{"formula": "Ca₃ZnTa₄N₄O₈", "sg": "P4̄2m, tetragonal", "xc": "DFT (PBEsol)", "remark": "doubtful: the cell and its end members may not have kept one structure", "excess enthalpy over a mechanical mixture of I4/mcm CaTaNO₂ and I4/mcm ZnTaNO₂ [meV/atom]": 2.262}
{"formula": "CaZnTa₂N₂O₄", "sg": "I4̄2m, tetragonal", "xc": "DFT (LDA)", "remark": "doubtful: it includes the strain energy of another functional's geometry", "excess enthalpy over a mechanical mixture of I4/mcm CaTaNO₂ and I4/mcm ZnTaNO₂ [meV/atom]": -6.225}
{"formula": "CaZn₃Ta₄N₄O₈", "sg": "P4̄2m, tetragonal", "xc": "DFT (PBEsol)", "remark": "doubtful: the cell and its end members may not have kept one structure", "excess enthalpy over a mechanical mixture of I4/mcm CaTaNO₂ and I4/mcm ZnTaNO₂ [meV/atom]": 1.160}